transition state of the gas-phase protolysis SiH(N(CH3)2)(NH2)2 + NH3 → Si(N(CH3)2)(NH2)3 + H2, singlet path by ωB97X-D3(BJ) => H–H distance of the bond being formed 1.17 Å, Mayer bond order for the newly forming hydrogen–hydrogen bond 0.42